Formula & Case & Theory & Remark & C_Q (e²qQ/h) of ⁶⁷Zn [MHz] & EFG asymmetry parameter η \\
\hline
amorphous InGaZnO₄ quenched at 270 K/ps & Zn atom (bonded to 4 O; 3.72 Å from the defect) at an O vacancy (charge 0; the missing O was bonded to 1 In, 1 Ga and 2 Zn; nearest metals Ga at 1.5 Å, In at 1.9 Å, Zn at 2.2 Å, Zn at 2.5 Å and In at 3.5 Å) & DFT-r2SCAN & such values missed their lab check; a learned potential made the glass & 24.6 & 0.47 \\